The band of the bend of OH bonded to Ru and Si (one mode per cell) at the reacting site before the step O-Ru(C5H5)* + H2O + H2O → O-Ru(OH)* + CpH + H2O (earlier: RuCp2 binds at O-H and loses Cp as CpH) on α-cristobalite SiO₂(101) slab bearing 4.9 single silanols (≡Si-OH) per square nanometer of surface (simulation cell of 1.6 nm²) was studied in r²SCAN+rVV10 (remark: not checked against measurements), where its per-cell infrared absorption intensity for light polarized normal to the surface equals 6.4 km/mol.
Within rev-vdW-DF2, the band of the bend of NH bonded to two Si (mixed with the antisymmetric Si-N stretch of NH bonded to two Si; the 2nd highest in wavenumber of 3 such; one mode per cell) at the reacting site after the step N-H* + HfBr4 → N-HfBr3* + HBr on β-Si3N4(0001) with 6.0 NH2 and 6.0 NH per nm² (1.5 nm² cell) (remark: not checked against measurements; the product may have lower forms) is found to have a per-cell infrared absorption intensity for light polarized normal to the surface of 11 km/mol.
Within r²SCAN+rVV10, the band of the C-H stretch of CH3 bonded to N (the 2nd highest in wavenumber of 4 such; 4 modes per cell) at the reacting site after the step Ti(NMe2)4 → Ti(NMe2)3* + NMe2* on bare Ru(0001) (1.0 nm² cell) (remark: not checked against measurements; the product may have lower forms) is found to have a per-cell infrared absorption intensity for light polarized normal to the surface of 46 km/mol.
Within rev-vdW-DF2, the band of the antisymmetric Al-O stretch of O bonded to three Al and Hf (mixed with the Al-O stretch of O bonded to three Al and Hf; Hf-O stretch of O bonded to three Al and Hf; the lower in wavenumber of 2 such; one mode per cell) at the reacting site before the step HfCl3* → HfCl2* + Cl* (earlier: HfCl4 dissociates at its bond to Cl) on bare (0001) surface of α-Al₂O₃ (simulation cell of 1.4 nm²) (remark: not checked against measurements; other bonds also changed, which the equation doesn't show) is found to have a per-cell infrared absorption intensity for light polarized normal to the surface of 83 km/mol.